Simulation summary

MgAgBi (space group F-43m) was studied in PBEsol with the coupling to phonons, where its Sommerfeld coefficient γ equals 1.86 mJ/(mol K²).
SrPtGe (space group P213) was studied in PBEsol with the coupling to phonons, where its Sommerfeld coefficient γ equals 1.62 mJ/(mol K²).
Sr2AgAu (space group Amm2) was studied in PBEsol with the coupling to phonons, where its Sommerfeld coefficient γ equals 7.21 mJ/(mol K²).
Within PBEsol with the coupling to phonons, Ba2PdHg (space group Amm2) is found to have a Sommerfeld coefficient γ of 11.17 mJ/(mol K²).
Within PBEsol with the coupling to phonons, Re3Tc (space group Pm-3m) is found to have a Sommerfeld coefficient γ of 17.50 mJ/(mol K²).
Ra3Au (space group R-3c) was studied in PBEsol with the coupling to phonons, where its Sommerfeld coefficient γ equals 5.94 mJ/(mol K²).
Within PBEsol with the coupling to phonons, LiCuBe2 (space group Fm-3m) is found to have a Sommerfeld coefficient γ of 3.63 mJ/(mol K²).
BaRhIrAs2 (space group I-4m2) was studied in PBEsol with the coupling to phonons, where its Sommerfeld coefficient γ equals 9.88 mJ/(mol K²).
TaAs2S2 (space group P3m1) was studied in PBEsol with the coupling to phonons, where its Sommerfeld coefficient γ equals 9.22 mJ/(mol K²).
Within PBEsol with the coupling to phonons, Pd2AlSi (space group Fm-3m) is found to have a Sommerfeld coefficient γ of 4.98 mJ/(mol K²).
Within PBEsol with the coupling to phonons, BaIr2P2 (space group I4/mmm) is found to have a Sommerfeld coefficient γ of 9.60 mJ/(mol K²).
Within PBEsol with the coupling to phonons, SrGaSi (space group P-6m2) is found to have a Sommerfeld coefficient γ of 7.49 mJ/(mol K²).